Computed values

According to HSE06 hybrid DFT, lanthanum atom replacing tungsten in a free-standing 2H-WS2 monolayer (remark: may be a broken-symmetry spin state; such sites, shapes and spins missed their lab check) has a net spin magnetic moment (q = -1) of 0.0 Bohr magnetons.
At the RPBE level, a substitutional tin impurity (Sn_Ru) in hcp ruthenium metal (remark: the same calculation in PBEsol missed its lab check) shows a minimum principal component of the elastic dipole tensor (positive = expansive) of 10.2 eV, an intermediate principal elastic dipole component (sign convention: positive = expansive) of 10.2 eV and a highest principal component of the elastic dipole tensor, P_max (positive for expansion of the host) of 15.2 eV.
According to r2SCAN-D4//ωB97X-D3(BJ), the gas-phase electron-impact dissociative ionization Ni(OH)2 + e⁻ → OH⁺ + Ni(OH) + 2e⁻ (remark: not checked against measurements) has a thermochemical reaction threshold ΔE(0 K) of 17.22 eV.
According to PBE0-D3(BJ)//ωB97X-D3(BJ), the gas-phase dissociative ionization e⁻ + Hdmap → dmap⁺ (rearranged) + H + 2 e⁻ (parent molecule: 1-dimethylamino-2-propanol, dmap: 1-dimethylamino-2-propoxyl radical) has a thermochemical reaction threshold ΔE(0 K) of 9.18 eV.
At the B3LYP-D4/C-PCM with 12 explicit outer waters level, the aqueous [Al(C7H5O2)(H2O)5]²⁺ ion (octahedral, singlet, ligand bound by 1 carboxyl O; ligand, in any protonation state: benzoate) shows a mean length of the Al–O bonds to the ligand's carboxyl donors of 1.886 Å, a d_avg(Al–OH₂) of 1.914 Å, a number of solute–outer water hydrogen bonds with the solute as donor of 9 and a number of H-bonds accepted from outer-shell waters of 3.
According to r2SCAN+rVV10, an F atom (in FXe; bonded to Xe) of reacted XeF2 (split into FHOXe (with OH from the slab, with no bond to the surface) and F (on Si)) on α-cristobalite SiO2(101) with 4.9 Q³ silanols/nm² (adsorbate coverage of 0.61 per nm²) (remark: other products may be lower) has a bond length d(F-Xe) of 2.02 Å and a height above the topmost non-hydrogen atom of the adsorbate-free surface of 4.2 Å.
At the r2SCAN on HSE06 geometries level, scandium at an interstitial site (Sc_i) in elemental silicon-I (charge +2, spin 1/2, about C3v symmetry, nucleus: Si with 4 Si at 2.35 to 2.47 Å and 1 Sc at 2.77 Å, 2.77 Å from the atom with the most spin, mean of 3 alike) shows a N↑ − N↓ in the atom's Voronoi cell of 0.025 electrons.
According to harmonic transition-state theory on r2SCAN+rVV10//rev-vdW-DF2, hydrogen transfer from adsorbed CH3CH2CH2CH2 to the Si-terminated (10-11) surface of hexagonal MoSi2 to form adsorbed CH3CH2CH2CH (remark: the same calculation in rev-vdW-DF2 missed its lab check on barriers) has a log10 k_fwd (s⁻¹) at 200 °C of 5.1, a log10 k_fwd (s⁻¹) at 300 °C of 6.4, a log10 k_fwd (s⁻¹) at 400 °C of 7.3 and a log₁₀(k_−1/s⁻¹), reverse step, per site with θ = 1 for each reacting adsorbate, T = 300 °C of 4.6.
According to TASK, an O vacancy near the interface of amorphous HfO2 on amorphous InGaZnO4 (1.8 Å into the amorphous HfO2 from interface 1, at a site bonded to 3 Hf) (remark: one site in one model; one charge is only metastable; a charge may be bound only by the small cell; a lower structure may be missing; the same calculation in HSE06 missed its lab check) has a thermodynamic charge-state transition energy (+2/0) measured from the valence band top of amorphous InGaZnO4 of 3.42 eV.
At the HSE06 hybrid DFT level, the C interstitial near the SiO2/4H-SiC(1-100) interface (0.9 Å into the 4H-SiC from interface 1, bonded to 3 C at charge +2, bonded to 3 C + 1 Si at charge -4) (remark: one site in one model; a metastable level; includes a wider rearrangement of the stack; the defect moves or rebonds away from this site; this method missed its lab check) shows a 0/-1 CTL referenced to the 4H-SiC VBM of 2.93 eV, a 0/-1 ionization level below the CBM of 4H-SiC of 0.20 eV, a thermodynamic charge-state transition energy (0/-1) measured from the valence band top of amorphous SiO2 of 5.08 eV and an E_CBM(a-SiO2) − ε(0/-1) of 2.39 eV.
At the rev-vdW-DF2 level, a vacancy of S in free-standing monolayer PdS2 (pentagonal) shows a most stable charge state for EF at midgap of 0.00 e.
At the HSE06 (partly with r2SCAN force constants) + T-matrix and Boltzmann transport level, Y on Hf's site in monoclinic HfO2 (space group P21/c) (charge -1, no free-carrier scattering, averaged over directions) (remark: the same calculation in r2SCAN missed its lab check on dopants that give free carriers; the defect's scattering is probably a little low; the host's anharmonic force constants fit less well than usual) shows a kL (300 K, defect conc. 1e17 cm⁻³) of 13.1 W m⁻¹ K⁻¹, a lattice thermal conductivity (LTC) with 1 × 10^18 defects/cm^3 at T = 300 K of 13.0 W m⁻¹ K⁻¹, a lattice thermal conductivity at 300 K for a defect concentration of 1 × 10¹⁹ cm⁻³ of 13.0 W m⁻¹ K⁻¹, a κ_latt(300 K) at a defect concentration of 1×10²⁰ cm⁻³ of 12.3 W m⁻¹ K⁻¹ and a phonon thermal conductivity at 300 K and a defect density of 1 × 10²¹ cm⁻³ of 9.04 W m⁻¹ K⁻¹.